Simulation summary

Ir1 Mn1 (P4/mmm, no. 123), +3.6% shear strain between [110] and [001]
functional: DFT (r2SCAN)
net moment: 0.00 μB per atom

As1 B4 P2 Sb1 (Pm, no. 6)
functional: hybrid DFT (HSE06)
shortest distance from P to its first shell of neighbours: 1.917 Å
longest distance from P to its first shell of neighbours: 2.022 Å

Ag2 Cd1 Cs2 Mg1 S4 (C222, no. 21)
functional: WC
computed smallest direct gap: 2.138 eV

Ca1 Mg1 Ni4 (F-43m, no. 216)
functional: DFT-PBEsol
lattice constant a: 6.907 Å
density: 6.031 g/cm³
mean distance to the nearest neighbour: 2.573 Å

Cd1 Cu2 Se4 (I41/a, no. 88)
functional: vdW-DF-cx
energy of formation: -0.07 eV per atom

C2 Hf2 N1 V1 (Imm2, no. 44)
functional: hybrid DFT (HSE06)
energy of formation: -1.02 eV per atom

titanite-type CaGe2O5 (C2/c)
functional: DFT (LDA)
computed band gap: 2.66 eV

Al4 O8 Si1 (C2/m, no. 12)
functional: MACE-MPA-0 (machine-learned potential)
energy of formation: -3.08 eV per atom